{"formula": "Ba3Sr3B2P2O6", "sg": "#187", "xc": "r²SCAN+D3(BJ)", "volume [Å³ per atom]": 20.5}